DFT results

compound & system & functional & remark & result \\
\hline
amorphous In-Ga-Zn oxide (In:Ga:Zn = 2:3:1) & O atom (bonded to 3 In and 1 Zn; 2.94 Å from the defect) at interstitial H (charge -1; as H on metal; nearest metals In at 1.8 Å, In at 2.1 Å, Ga at 2.7 Å, Ga at 2.8 Å and In at 3.2 Å) & r2SCAN & such values missed their lab check; a learned potential made the glass; the structure isn't a minimum in HSE06; usually not the lowest form at this charge; includes a lasting rearrangement of the glass & electric quadrupole coupling constant C_Q of the O-17 nucleus -2.82 MHz; electric field gradient asymmetry parameter 0.07 \\
monoclinic hafnium(IV) oxide & W-C pair (W$_{\mathrm{Hf}}$–C$_{\mathrm{O}}$), charge -1, spin 1/2, on the O site with 4 Hf at a mean 2.20 Å, about C1 symmetry, nucleus: Hf with 6 O at 2.06 to 2.24 Å and 1 C at 2.29 Å, 3.53 Å from the atom with the most spin & PBEsol on HSE06 geometries & - & N↑ − N↓ in the atom's Voronoi cell -0.004 electrons \\